DFT (PBE) gives YSc2GaN4 (P4/mmm) (+1.5% biaxial strain in the (001) plane) a volume of 12.4 Å³ per atom.
PET-MAD-S 1.6+D3(BJ) (machine-learned potential) predicts that rhombohedral ZrSiC2 (R3m, No. 160) (+0.75% uniaxial strain along [0001]) has a volume of 13.3 Å³ per atom.
DFT-LDA gives YSc4N5 (C2/m) (+2% biaxial strain in the (001) plane) a volume of 11.9 Å³ per atom.
DFT (PBEsol) predicts that chalcopyrite NaPN2 (I-42d) has a lowest q = 0 optical phonon frequency ν_opt (minus sign if imaginary) of 146.6 cm⁻¹, an orientationally averaged electronic relative permittivity εr,∞ of 4.052, a long-wavelength index of refraction (isotropic average) of 2.013 and a refractive index difference ne − no of -0.015.
r2SCAN meta-GGA predicts that monoclinic MnSe2O6 (P21/c, No. 14) (+1.5% uniaxial strain along [001]) has a computed E_gap of 2.02 eV.
GFN1-xTB (tight binding) gives Si2GeN4 (P21/m) a CBM effective mass of 0.98 m0.
WC predicts that trigonal Ga3P2As (P-3m1, No. 164) has an electronic density of states near the Fermi level (within about 0.2 eV) of 0.447 states/eV per atom.
SevenNet-l3i5+D3(BJ) (machine-learned potential) predicts that trigonal CdB2I8 (P-3m1, No. 164) (remark: doubtful: it relaxed to a cell whose proportions differ from the given one's by over 8%; without LO-TO splitting) has a top zone-centre optical mode of 623 cm⁻¹.
SevenNet-l3i5 (machine-learned potential) gives BaAl2ZrO6 (P4/mmm) a formation energy from the elements of -2.84 eV/atom.
DFT-LDA gives Nb3Ga (Pm-3m) (on the lattice of Nb3Si) (remark: doubtful: the k-mesh, or the interpolation on it, may be too coarse) an electronic density of states near the Fermi level (within about 0.2 eV) of 1.072 states/eV per atom and a mean carrier speed at the Fermi energy of 3.535 10⁵ m/s.
r2SCAN meta-GGA gives monoclinic Zn2Ta2CrO8 (C2/c, No. 15) a largest atomic spin magnetic moment of 3.670 μ_B.
DFT (PBE) predicts that rhombohedral CuInHfTiO6 (R3, No. 146) (remark: doubtful) has a CBM effective mass of 1.94 m0.